Simulation summary

AgCuPdGe (F-43m) by LDA -> density of states within about 0.2 eV of the Fermi energy 0.365 states/eV per atom, Fermi-surface average of vF 7.719 10⁵ m/s
HfZr2O6 (Immm), at 2.5 GPa by MACE-MPA-0 (machine-learned potential) -> volume 11.1 Å3/atom
orthorhombic TiTa3NbC5 (Imm2), -0.75% uniaxial strain along [001] by PBE -> density of states within about 0.2 eV of the Fermi energy 0.309 states/eV per atom, E_strain 0.998 meV per atom, σ_uniaxial (tensile > 0) -3.737 GPa
BaCr2Si2O8 (P-3m1) by PBE+U -> a-axis length 5.432 angstrom, lattice constant c 8.308 angstrom
tetragonal HfLiGe (I4/mmm) by PBEsol -> mass density 8.482 g/cm³, ⟨dNN⟩ 2.682 angstrom, a-axis length 3.743 angstrom, lattice constant c 14.43 angstrom, mean bond length between the Li site and its 12 nearest neighbours 2.838 angstrom
rhombohedral BaAl2ZrO6 (R32), at 1.5 GPa by PBEsol -> reciprocal of the direction-averaged inverse hole effective mass 1.032 m₀
trigonal Hg2ZnCd3SSe5 (P3m1) by LAK -> computed band gap 0.38 eV
orthorhombic Hf2NbSe6 (Immm) by PBE -> mass density 7.559 g/cm³, ⟨dNN⟩ 2.735 angstrom, a-axis length 4.897 angstrom, lattice constant b 6.629 angstrom, lattice constant c 12.50 angstrom, mean bond length between the Nb site and its 8 nearest neighbours 2.790 angstrom
Sr2Nb2O7 (Cmc21), -0.5% biaxial strain in the (100) plane by r²SCAN -> E_strain 0.480 meV per atom, half-trace of the in-plane stress tensor (compression negative) -0.816 GPa
FePb2 (Pnnm), on the lattice of FeSb2 by PBEsol -> magnetic moment 0.04 μ_B/atom
tetragonal Pb4C3Ge (P-4m2), +2% biaxial strain in the (001) plane by r²SCAN -> computed band gap 0.00 eV
InAlN2 (Pna21), +1% uniaxial strain along [010] by r²SCAN -> a-axis length 5.694 angstrom, lattice constant b 6.713 angstrom, lattice constant c 5.350 angstrom, mass density 5.516 g/cm³, ⟨dNN⟩ 1.957 angstrom, shortest bond length from N to its first coordination sphere 1.886 angstrom
rocksalt yttrium antimonide, on the lattice of YBi by PBEsol -> ⟨dNN⟩ 3.119 angstrom, mean bond length between the Sb site and its 6 nearest neighbours 3.119 angstrom
hexagonal RuBC (P-6m2) by PBE (remark: not the ground state) -> density of states within about 0.2 eV of the Fermi energy 0.743 states/eV per atom, spin polarization P close to the Fermi level -5.65 %, highest spin moment of any atom 0.834 μB
simple cubic germanium by LDA -> density of states within about 0.2 eV of the Fermi energy 0.447 states/eV per atom, Fermi-surface average of vF 14.61 10⁵ m/s, arithmetic mean of the Voigt and Reuss shear moduli 28.27 GPa, VRH Young's modulus 75.96 GPa, C11 170.8 GPa, C12 36.04 GPa [observed: Ge (Fd-3m): shear modulus = 54.8 GPa, Young's modulus = 128 GPa]
tetragonal CdGa2GeN4 (I-4), -1.5% biaxial strain in the (001) plane by HSE06@PBE -> computed minimum direct band gap 2.135 eV